First-principles data

Crystal & Space group & Case & expt. & Functional & Remark & Surface energy [J/m^2] \\
\hline
Cu2HgIn2S5 & Cm & (010) surface, 7.9 Å film & - & DFT (r2SCAN) & - & 0.5 \\
tetragonal RhPd$_{5}$ (101) & P4/mmm & thickness t = 8.0 Å & - & MS-B86bl & doubtful: it includes the strain energy of another functional's geometry & 1.9 \\
hexagonal Hf$_{3}$N (11$\bar{2}$0) & P6$_{3}$22 & thickness t = 8.3 Å & - & PET-MAD-S 1.6 (machine-learned potential) & - & 2.8 \\
Cr & Pm-3n & (111) surface, 5.5 Å film & Cr (bcc, Im-3m): mean surface energy = 2.32 J/m² (best value, extrapolated to 0 K) & DFT (r2SCAN) & - & 3.8 \\
rhombohedral GeSb$_{2}$Se$_{2}$Te$_{2}$ (10$\bar{1}$1) & R$\bar{3}$m & thickness t = 7.1 Å & - & MACE-MPA-0 (machine-learned potential) & - & 0.1 \\
trigonal PbSn$_{2}$Se$_{2}$Te (11$\bar{2}$0) & P3m1 & thickness t = 4.3 Å & - & MS-B86bl & doubtful: it includes the strain energy of another functional's geometry & 0.1 \\
tetragonal HfFe$_{4}$Ge$_{6}$ (001) & I$\bar{4}$2m & thickness t = 4.3 Å & - & DFT (LDA) & doubtful: it includes the strain energy of another functional's geometry & 2.2 \\
rhombohedral K$_{2}$Na$_{2}$HgAs$_{2}$ (0001) & R$\bar{3}$m & thickness t = 9.4 Å & - & DFT-PBEsol & - & 0.1 \\
SrPd5Bi2 & Immm & (001) surface, 17.2 Å film & - & optB86b-vdW & doubtful: it includes the strain energy of another functional's geometry & 1.1 \\
hexagonal Ti$_{3}$Cu$_{4}$Ge$_{2}$ (10$\bar{1}$0) & P$\bar{6}$2m & thickness t = 5.3 Å & - & r²SCAN+rVV10 & doubtful: it includes the strain energy of another functional's geometry & 2.3 \\
WNiSi & Pnma & (001) surface, 3.5 Å film & - & SevenNet-l3i5 (machine-learned potential) & - & 2.6 \\
hexagonal Mg$_{2}$Ni$_{3}$As (10$\bar{1}$0) & P6$_{3}$/mmc & thickness t = 4.3 Å & - & HSEsol & doubtful: it includes the strain energy of another functional's geometry & 1.7 \\
tetragonal SrAg$_{5}$In (100) & I$\bar{4}$m2 & thickness t = 10.8 Å & - & SevenNet-0 (machine-learned potential) & - & 0.7 \\
cubic V$_{2}$MoMn (110) & F$\bar{4}$3m & thickness t = 8.3 Å & - & WC & doubtful: it includes the strain energy of another functional's geometry & 3.2 \\
trigonal In$_{3}$GaAs$_{4}$ (11$\bar{2}$0) & P3m1 & thickness t = 4.2 Å & - & DFT-PBEsol & - & 0.4 \\
monoclinic Ag$_{2}$CuIn$_{4}$ (110) & C2/m & thickness t = 4.1 Å & - & PET-MAD-S 1.6 (machine-learned potential) & - & 0.8 \\